First-principles data

AuInSn (P42/mmc, No. 131), Mg_Sn defect, 1 in every 8 substituted
functional: HSE06
density of electronic states g(E) within roughly 0.4 eV on either side of the Fermi level: 0.318 states/eV per atom

post-perovskite magnesium metagermanate (Cmcm, No. 63), Cu_Ge defect, 1 in every 6 substituted
functional: optPBE-vdW
total spin magnetic moment of the cell: 1 Bohr magnetons
largest single-site spin moment (m_max): 0.412 Bohr magnetons